Computed values

DFT-r2SCAN run on Y2Zn2TaN5 [P2_1/m] finished: magnetic moment = 0.00 μB/atom
r2SCAN+rVV10 run on MnAuNbS4 [P3m1] finished: magnetic moment = 0.00 μB/atom
DFT-r2SCAN run on HfNiSi [Pnma], (101) surface, no spin finished: workfunction = 3.79 eV
HSE06 fit to orders run on LiMo2O4 [Imma], transition: Néel finished: HSE06 Weiss constant from a fit to ordered spin states = -1186 K
r2SCAN+U run on Ni5O8 [R-3m] finished: incompressibility = 131 GPa
DFT-r2SCAN run on TaMn7Ni8As8 [Pm] (remark: the magnetic order is undecided) finished: maximum local magnetic moment = 3.87 μB, Js = 0.40 T, abs(P(EF)) = 21 %, energetic preference for ferromagnetism over the lowest-lying alternative ordering = -21 meV per magnetic atom
r2SCAN+rVV10 run on Mn5S8 [P-4] finished: crystal density = 3.64 g/cm³, decomposition energy (negative if stable) = 205 meV atom⁻¹, crystal binding energy relative to isolated atoms = 3.91 eV per atom, DOS(EF) = 0.31 per eV per atom
DFT-r2SCAN run on SrZn3O4 [P2_1] finished: magnetic moment = 0.00 μB/atom
r2SCAN+rVV10 run on HoMnPS [P2_1/m] finished: volume = 22.0 Å^3/atom
DFT-r2SCAN run on NbO2F [P42/m] finished: r2SCAN high-frequency relative permittivity = 3.48
DFT-r2SCAN run on Mn3C2N [P-6m2] finished: formation enthalpy = 0.11 eV per atom
DFT-r2SCAN run on LiReO4 (lithium perrhenate) [F-43m] finished: formation enthalpy = -1.98 eV per atom [lab value: LiReO4 (phase not stated): formation enthalpy = -253.4 kcal/mol (298 K)]
r2SCAN+U run on Zn2FeScO5 [Pmc2_1] finished: volume = 11.6 Å^3/atom
DFT-r2SCAN run on Mn3CoGa2 [Cmmm] finished: incompressibility = 109 GPa
DFT-r2SCAN run on Ba2Sb2Te5 [C2221] finished: magnetic moment = 0.00 μB/atom
HSE06+D3 run on Cu2SiO3(SeO3) [P-1] finished: maximum local magnetic moment = 0.72 μB, Js = 0.00 T, energetic preference for ferromagnetism over the lowest-lying alternative ordering = -19 meV per magnetic atom
DFT-r2SCAN run on Hf3WN6 [Ia-3], (111) surface finished: IP = 5.38 eV
DFT-r2SCAN run on delafossite YCuO2 [R-3m] finished: magnetic moment = 0.00 μB/atom
DFT-r2SCAN run on MgIrZn2 [Fm-3m] finished: calculated band-gap energy = 0.00 eV
DFT-r2SCAN run on lonsdaleite germanium finished: magnetic moment = 0.00 μB/atom
DFT-r2SCAN run on Al2MoO5 [P21/c] finished: crystal density = 5.09 g/cm³, decomposition energy (negative if stable) = 53 meV atom⁻¹, crystal binding energy relative to isolated atoms = 6.18 eV per atom
r2SCAN+rVV10 run on CuRuO5 [P2_12_12] finished: maximum local magnetic moment = 0.64 μB, Js = 0.00 T, abs(P(EF)) = 0.00 %
DFT-r2SCAN run on 4H-aluminum nitride finished: volume = 10.4 Å^3/atom
DFT-r2SCAN run on CsFeMoO5 [Pna2_1] finished: volume = 17.4 Å^3/atom